DFT results

α-cristobalite SiO$_2$(101) surface with 4.9 single silanol groups/nm², reaction O-W(NtBu)2(NMe2)* + NH2 → O-W(NtBu)2(NMeCH2)* + NH3 (hydrogen abstraction by a radical; following O-H* + W(NtBu)2(NMe2)2 → O-W(NtBu)2(NMe2)* + HNMe2; the grafted W is bonded to one O of the surface), 1.63 nm² cell | r2SCAN+rVV10 (remark: not checked against measurements) | E(separated products) − E(separated reactants): -0.81 eV | energy of reaction with all products still adsorbed, relative to the isolated reactants: -1.01 eV | gaseous product desorption energy: 0.20 eV
*CH$_3$OH → *CH$_3$O + *H on N(CH$_3$)$_2$*-precovered Mo(321), 3.6 N(CH$_3$)$_2$* nm⁻², 1.11 nm² cell | optB88-vdW//rev-vdW-DF2 (remark: not checked against measurements) | reaction energy E$_{rxn}$, non-interacting separate adsorbates: -1.82 eV
LaAlO$_3$ glass, reaction Al-O + NH3 → Al-NH2 + H-O of one molecule with one Al-O bond, at one 1.81 Å bond picked as typical, with the attacked Al bonded to 4 O, and the leaving O to 2 Al and 2 La at angles of 94°, 97° and 158° to the bond | rev-vdW-DF2 on r2SCAN+rVV10 geometries (remark: the same calculation in r2SCAN+rVV10 missed its lab check on reaction energies; a learned potential made the glass; other bonds change too; the search is unsure in glasses with a metal; the attacked bond doesn't fully break; the search may have missed a lower form) | net reaction energy E$_{rxn}$ (reference: molecule in vacuum and empty glass matrix, negative values favorable): 2.13 eV
SiBr$_2$CH$_3$* → CH$_3$* + SiBr$_2$* on hex. MoSi$_2$(10$\bar{1}$1) (Si-term.) | RPBE//rev-vdW-DF2 (remark: not checked against measurements) | reaction energy E$_{rxn}$, non-interacting separate adsorbates: -0.22 eV